Simulation summary

Within r2SCAN+rVV10, a surface O atom (bonded to Si, and to Si of the adsorbate; accepting an H bond from O; 0.1 Å above the adsorbate-free surface's top heavy atom) beside the adsorbed product of the step O-H* + SiMe3(NMe2) → O-SiMe3* + HNMe2 on alpha-quartz SiO₂(0001) bearing 9.7 geminal silanol groups per square nanometer (surface coverage 0.70 nm⁻²) (remark: the product may have lower forms) is found to have a d(O–Si) of 1.62 Å, an O–Si bond length to the adsorbate of 1.68 Å and a H···A contact length of the accepted hydrogen bond (D = O) of 1.80 Å.